DFT results

formula, symmetry, method, perceptual lightness L*, color coordinate a*, CIELAB b*, C* (CIELAB color)
hexagonal lanthanum rhodium gallium silicide La₃RhGa₃Si₂, "P6̄2m, hexagonal", r2SCAN, 79, 1, 2, 2
tetragonal Ba-Cd-Ga compound Ba₂CdGa₇, "P4̄m2, tetragonal", r2SCAN, 80, 2, -2, 3
cubic Y-Sc-Zn-Al compound YScZnAl, "F4̄3m, cubic", r2SCAN, 79, 1, 3, 4
rhombohedral Y-Rh-Cu compound Y₃Rh₈Cu, "R3m, rhombohedral", r2SCAN, 85, -1, 7, 7
tetragonal Sr-Mg-Zn-Sn compound Sr₂MgZn₄Sn₃, "P4̄m2, tetragonal", r2SCAN, 79, 1, 0.00, 1
Ba2PdP, P21/m, r2SCAN+rVV10, 66, 5, -1, 5
rhombohedral Mg-Pd-Ag compound Mg₃Pd₄Ag, "R3̄m, rhombohedral", r2SCAN, 82, -1, 4, 4
tetragonal Ca-Ta-Rh compound CaTaRh, "P4/nmm, tetragonal", r2SCAN, 73, 2, 10, 11